Calculated properties

harmonic transition-state theory on optB88-vdW//rev-vdW-DF2 gives the reaction Pt(CH3)2(CO)2* → Pt(CH3)(CO)2* + CH3* on Si-terminated PtSi(011) (axes b < a < c) precovered with 5.7 Cl per nm² (1.58 nm² cell) (remark: the same calculation in rev-vdW-DF2 missed its lab check on clean surfaces' barriers; may be too fast, as any rise to the separated fragments isn't counted) a log10 γ (reaction probability per gas-phase collision with the surface, no blocking by the layer, 300 °C) of -17.5.

DD-r2SCAN predicts that a Si–Mg defect pair (Si_N–Mg_Si) in beta-Si3N4 (lowest-energy configuration for each charge state) (remark: the supercell may bias an open shell's anisotropy; not checked against measurements) has a biaxial strain coefficient of the formation energy, (001) plane, tensile strain positive, charge state q = 0 of -364 meV/%, a lowest slope of formation energy vs. tensile strain among defect orientations, uniaxial stress along [100], charge 0 of -178 meV/% and a strain derivative of the defect formation energy for uniaxial stress along [100] (tensile strain positive), charge state 0, maximum over defect orientations of -65 meV/%.

rev-vdW-DF2 gives the reaction Ru(C6H6)* → Ru(cyclo[CCHCHCHCHCH])* + H* on Al/Ru-terminated RuAl(110) (remark: this method puts whole depositions too far uphill; an adsorbate's ring lies on the surface, and has nearly left its metal) an energy of reaction with all species adsorbed separately of -0.34 eV.

ωB97X-D3(BJ) gives the gas-phase protolysis Ti(N(CH3)2)2Cl2 + CH3OH → Ti(N(CH3)2)2(CH3O)Cl + HCl a Ti-O bond length in the first product (bond formed by the reaction) of 1.78 angstrom, a Mayer bond order (MBO) of the newly formed Ti–O bond in the first product of 1.00, a Hirshfeld partial charge on the Ti atom of the first product of 0.50 e, an interatomic distance R(H-Cl) of the newly created bond in the second product of 1.28 angstrom and a MBO(H–Cl) for the new bond in the second product of 0.99.